[HISS] S vacancy in the near-interface region of amorphous Al2O3 on a single MoS2 layer, 1.5 Å into the monolayer MoS2 from interface 2, at a site bonded to 3 Mo (remark: one site in one model; shallow levels aren't counted; a nearby site is lower; a lower state of another sort isn't counted; a broken-symmetry spin state): most stable charge state for E_F at the valence band maximum of monolayer MoS2 = 1 e, stable charge state with the Fermi level at the conduction band minimum of monolayer MoS2 = -2 e
[HISS] O vacancy in the near-interface region of amorphous SiO2 on a single MoS2 layer, 2.7 Å into the amorphous SiO2 from interface 1, at a site bonded to 2 Si (remark: one site in one model; shallow levels aren't counted): most stable charge state for E_F at the valence band maximum of monolayer MoS2 = 2 e, stable charge state with the Fermi level at the conduction band minimum of monolayer MoS2 = 0.00 e
[HSE06+D3(BJ)] S vacancy in the near-interface region of amorphous HfO2 on a single MoS2 layer, 1.5 Å into the monolayer MoS2 from interface 2, at a site bonded to 3 Mo (remark: one site in one model; shallow levels aren't counted; a broken-symmetry spin state): most stable charge state for E_F at the valence band maximum of monolayer MoS2 = 1 e, stable charge state with the Fermi level at the conduction band minimum of monolayer MoS2 = -2 e
[HISS] Mo vacancy near the interface of h-BN on monolayer MoS2, 3.1 Å into the monolayer MoS2 from interface 2, at a site bonded to 6 S (remark: one site in one model; shallow levels aren't counted; the carrier is trapped on other atoms nearby; a broken-symmetry spin state): most stable charge state for E_F at the valence band maximum of monolayer MoS2 = 1 e, stable charge state with the Fermi level at the conduction band minimum of monolayer MoS2 = -2 e